* bare monoclinic HfO2(-111), surface Hf atom (bonded to 6 O, and to O of the adsorbate; 1.3 Å below the adsorbate-free surface's top heavy atom; one of 2 alike) beside reacted HCOOH (split into CHO2 (on Hf) and H (on O)), coverage 0.76 per nm²: HSE06 ΔSCF on r²SCAN+rVV10 geometries (remark: its lab check passed, but had no case like this; other products may be lower; less sure for a transition metal in a compound) XPS chemical shift of Hf 4f7/2 from the substrate component 0.12 eV